Calculated properties

Task: estimate the rev-vdW-DF2 result for the reaction Ni(CH2CHCH2)(Cp)* → Ni(CH2CHCH2)* + (Cp)* on Ni-terminated δ-Ni2Si(100) (axes b < a < c) precovered with 7.6 H per nm² (1.05 nm² cell) (remark: the layer rearranges into a higher form than its reference, and a lower one may exist).
Answer: Ni-C bond length in the transition state (breaking bond) 2.35 Å, rigid-slab imaginary frequency at the first-order saddle point, given as a positive number 26 cm^-1, transition-state net Bader charge of the adsorbate -0.49 e and zero-point energy correction to the forward activation energy -0.03 eV

Task: estimate the rev-vdW-DF2 result for Ni(CH2CHCH2)2* → Ni(CH2CHCH2)* + CH2CHCH2* on Al/Ni-terminated NiAl(110) with 22.4 Ni/nm² preadsorbed (0.94 nm² cell) (remark: the barrier may be too high, as the path starts above the reactants' lowest state; the saddle has no imaginary mode on a rigid slab; the surface itself rearranges; the layer rearranges into a higher form than its reference, and a lower one may exist; the saddle is mainly another motion than the bond's breaking).
Answer: Ni-C bond length in the transition state (breaking bond) 2.33 Å, transition-state net Bader charge of the adsorbate -0.27 e and zero-point energy correction to the forward activation energy 0.01 eV

Q: What does rev-vdW-DF2 give for the reaction NiCp(NO)* → Ni(NO)* + (Cp)* on Ni/Si-terminated NiSi(111) precovered with 5.2 Cl per nm² (1.16 nm² cell) (remark: the saddle has no imaginary mode on a rigid slab; the surface itself rearranges; the layer rearranges into a higher form than its reference, and a lower one may exist; the search may have missed a lower arrangement of the layer; a lower path may have been missed; DFT didn't follow the whole path)?
A: The Ni-C bond length in the transition state (breaking bond) is 2.15 Å, the transition-state net Bader charge of the adsorbate is -2.29 e and the zero-point energy correction to the forward activation energy is -0.02 eV.